Simulation summary

When Cl on O's site in C14H8Cu2N6O in C2/c (in equilibrium with the phases into which the crystal would decompose) is calculated with r2SCAN+rVV10 with HSE06 band edges (remark: further charges may be stable), the formation energy ΔE_f with the Fermi level at the center of the bandgap is 4.03 eV.

When the (11-1) surface of LiCaMgSiN3 in C2/m (ending in CaN over LiMg, from the bulk band edges) is calculated with HSE, the ionization potential is 3.58 eV.

When a (20-1)-oriented surface of Cu2B2SeS3 in C2, #5 (outermost layer S, subsurface B, from the bulk band edges) is calculated with r²SCAN, the ionization potential is 5.53 eV.

We ran r2SCAN with HSE06 band edges on the V(O) defect in BaAl2(P2O7)2 in P-1, #2 (2i, frac. coords. 0.07 0.68 0.26, growth conditions minimizing the defect's E_form) and found that its formation energy ΔE_f with the Fermi level at the center of the bandgap is 1.52 eV.

We ran HSE on the C(Sb) defect in InAl2Sb3 in Cc, #9 (on the 4a site, fractional coordinates 0.13, 0.26, 0.87) and found that its E(-/0) - E_VBM is 0.03 eV and its E_CBM - E(-/0) is 1.59 eV.

We ran HSE on the Ni(Nb) defect in Sr4AlNbO8 in P2_1/c, #14 and found that its E(-/+) - E_VBM is 1.07 eV, its E_CBM - E(-/+) is 3.53 eV, its E(2-/-) - E_VBM is 2.05 eV, its E_CBM - E(2-/-) is 2.55 eV, its E(3-/2-) - E_VBM is 2.35 eV and its E_CBM - E(3-/2-) is 2.26 eV.

When the Si(S) defect in Ac3Si2S8I in C2/c, #15 (Wyckoff site 8f, x = 0.22, y = 0.43, z = 0.41, optimal growth conditions for forming this defect) is calculated with r2SCAN+rVV10 with HSE06 band edges (remark: further charges may be stable), the defect formation energy of the -2 charge state for E_F at the valence band edge is 8.54 eV.

When a (010)-oriented surface of Ca2PdPtSn4 in Amm2, #38 (outermost layer Ca2PdPtSn4, subsurface Ca2PdPtSn4) is calculated with r²SCAN, the mean in-plane tensile surface stress is 1.8 N/m.

We ran r2SCAN with HSE06 band edges on interstitial O in SrY2O4 in Fd-3m and found that its unpaired-spin count for q = +1 is 1, its unpaired-spin count for q = 0 is 0.00, its unpaired-spin count for q = -1 is 1 and its unpaired-spin count for q = -2 is 0.00.

We ran r2SCAN+U on a (10-14)-oriented surface of MnSiF6 in R-3, #148 (outermost layer F, subsurface F and MnSiF2) and found that its change in distance of the outermost F atoms from the slab midplane on relaxation is 0.00 Å.

We ran HSE on the (001) surface of Ba2TeSe5 in Cm (ending in Se over Ba, from the bulk band edges) and found that its EA is 3.62 eV.

We ran r²SCAN on a small electron polaron in marcasite FeTe2 (remark: no self-trapped carrier was found) and found that its polaron self-trapping energy is 0.00 eV.

When a (100)-oriented surface of Mg2Zn3SeS4 in I-4m2, #119 (outermost layer Mg2Zn3SeS4, subsurface Mg2Zn3SeS4) is calculated with r²SCAN, the occupied surface-state level above the bulk VBM is 0.30 eV and the mean in-plane tensile surface stress is 0.2 N/m.

We ran r2SCAN+rVV10 on a random alloy of In0.25Ga0.75Se in P-6m2 and found that its E_f is -0.66 eV atom⁻¹.

When the F(O) defect in Li2TaNbO6 in R3, #146 (9b site (0.05, 0.34, 0.78)) is calculated with HSE (remark: further charges may be stable), the zero-phonon line energy E_ZPL for capture of a hole by the defect with charge 0 is 4.44 eV, the relaxation energy for hole capture in charge state 0 is 0.66 eV, the average phonon energy ⟨ħω⟩ for hole trapping at a defect of charge 0 is 96 meV, the lower bound on the Huang–Rhys factor S for hole capture in charge state 0 is 6.8, the classical NMP hole-capture barrier (initial charge state 0) is 5.46 eV and the vertical emission energy for radiative hole capture by the 0 state is 3.78 eV.

When a (101)-oriented surface of Zr5Al3 in I4/mcm, #140 (outermost layer Zr, subsurface Al) is calculated with r²SCAN, the mean in-plane tensile surface stress is 0.8 N/m.

We ran r2SCAN+rVV10 on a configurationally random alloy of BN0.929As0.071 in P6_3/mmc, #194 (remark: The cell didn't keep the structure that is given, since its atoms moved up to 2.0 Å from their sites and it was strained by 18%, so its values are those of a distorted form) and found that its E_f is -1.21 eV atom⁻¹.

When the (010) surface of Ba8RhPtAu2 in P2/m (ending in half a plane of Ba2Rh over Ba2Au) is calculated with r²SCAN, the mean in-plane tensile surface stress is 0.1 N/m.

We ran r2SCAN+rVV10 on AsTe in C2, #5 and found that its monolayer EA is 3.85 eV, its layer thickness between outermost atomic planes is 2.80 Å, its interlayer d-spacing of the bulk is 5.79 Å and its shortest interlayer contact is 3.95 Å.

We ran HSE on the (010) surface of Rb2SnAs2 in Ibam (ending in Rb over As, from the bulk band edges) and found that its ionization potential is 3.18 eV.

We ran r2SCAN+rVV10 on a configurationally random alloy of ZnSn0.875Ge0.125As2 in I-42d, #122 and found that its E_f is -0.24 eV atom⁻¹.

When a (001)-oriented surface of Sr2MgAu4Al3 in P-4m2, #115 (outermost layer Sr, subsurface Al and, on the other side, outermost layer Au, subsurface MgAl) is calculated with r²SCAN, the surface energy γ̄ (mean of top and bottom surfaces) is 1.04 J/m² and the half the trace of the mean surface stress tensor (tensile positive) is -0.1 N/m.

When the Cu(Si) defect in zinc-blende SiC is calculated with r2SCAN with HSE06 band edges, the E(0/+) - E_VBM is 0.29 eV, the E_CBM - E(0/+) is 1.94 eV, the E(-/0) - E_VBM is 1.59 eV, the E_CBM - E(-/0) is 0.64 eV, the E(2-/-) - E_VBM is 2.21 eV and the E_CBM - E(2-/-) is 0.02 eV.

When the V(Sn) defect in SnS2 in Fd-3m, #227 (growth conditions most conducive to defect formation) is calculated with r2SCAN with HSE06 band edges, the formation energy ΔE_f with the Fermi level at the center of the bandgap is 2.18 eV.